Computed values

diamond cubic Si, (Al_Si–Te_Si) defect complex, charge +1, atom: Te with 3 Si at 2.60 Å and 1 Al at 2.69 Å, part of the defect
functional: r2SCAN ΔSCF
remark: such values missed their lab check, which had only other elements; one k-point can split like atoms by about 0.3 eV
Te 3d XPS chemical shift vs. Te on the Si site (q = +2): -0.55 eV
initial-state term of ΔE_B(Te 3d) (reference: Te on the Si site, defect charge +2): -0.63 eV
final-state relaxation contribution to the Te 3d BE shift (reference: Te on the Si sublattice at charge +2): 0.08 eV